Calculated properties

GeRu2O5 (P63/mmc)
functional: DFT-r2SCAN
mass density: 6.58 g/cm³
energy relative to the most stable decomposition products: 314 meV atom⁻¹
cohesive energy: 4.87 eV per atom
electronic DOS g(EF): 0.19 per eV per atom

Eu2CsF7 (C2/m)
functional: r2SCAN+rVV10
formation energy from the elements: -3.8 eV per atom

Ag2SiO3 (Cmc21)
functional: r2SCAN+rVV10
magnetic moment per atom: 0.0 μ_B/atom

Ba3(PO4)2 (R-3m)
functional: DFT-HSE06
calculated band gap: 7.1 eV

CTeO5 (P2_1/c)
functional: DFT-r2SCAN
formation energy from the elements: -1.1 eV per atom

CsMgB3F12 (R-3)
functional: G₀W₀@r2SCAN, before the exciton
calculated G0W0 band gap without excitonic effects: 13.67 eV

Cu2OF2 (Fddd)
functional: r2SCAN+U+rVV10
energy gain of the most stable altermagnetic configuration over the lowest non-altermagnetic one: -5.2 meV per magnetic atom

IrNi11 (P-3m1)
functional: DFT-r2SCAN
atomic volume: 11 Å^3/atom

Li2GeIrO6 (P2/c)
functional: DFT-r2SCAN
largest site-resolved magnetic moment: 0.87 μ_B
μ0M: 0.00 T
energy by which FM order is favored over the best competing order: -152 meV per magnetic atom

BeRb2C17 (P-62m)
functional: r2SCAN+rVV10
formation energy from the elements: 0.1 eV per atom

WCr4O12 (C2/c)
functional: r2SCAN+U
atomic volume: 15 Å^3/atom

BiAsS3 (Pnma)
functional: PET-MAD, harmonic, on a structure that the potential relaxed and DFT didn't
lowest Γ-point optical phonon frequency from a machine-learned potential (negative if imaginary): -18 1/cm
MLIP highest zone-center phonon frequency without the non-analytical correction: 362 1/cm
lowest cell-doubling zone-boundary phonon frequency (MLIP, imaginary modes shown as negative): 18 1/cm
largest imaginary phonon frequency from a machine-learning potential (given as negative, 0 if none): -18 1/cm
highest phonon wavenumber calculated with a machine-learning force field: 369 1/cm